Calculated properties

derived from AMSET without the carriers' screening of phonons (r2SCAN's bands fitted to HSE06's, with spin-orbit coupling), and from the phonons' Boltzmann equation (r2SCAN+rVV10) run on Bi2O2S [Pnnm, No. 58] finished: peak figure of merit with electrons at 600 K for the lattice scaled from 300 K = 0.145
derived from AMSET without the carriers' screening of phonons (r2SCAN's bands fitted to HSE06's, with spin-orbit coupling), and from the phonons' Boltzmann equation (r2SCAN+rVV10) run on ZnGaPS [R3m, No. 160], temperature: 300 finished: peak figure of merit with electrons at 600 K for the lattice scaled from 300 K = 0.086
derived from AMSET without the carriers' screening of phonons (r2SCAN's bands fitted to HSE06's, with spin-orbit coupling), and from the phonons' Boltzmann equation (r2SCAN+rVV10) run on Al2GeTe [I-42d, No. 122] finished: peak figure of merit with electrons at 600 K for the lattice scaled from 300 K = 0.152
derived from AMSET without the carriers' screening of phonons (r2SCAN's bands fitted to HSE06's, with spin-orbit coupling), and from the phonons' Boltzmann equation (r2SCAN+rVV10) run on LiGaTeS [Pna21], temperature: 300 finished: peak figure of merit with electrons at 600 K for the lattice scaled from 300 K = 0.289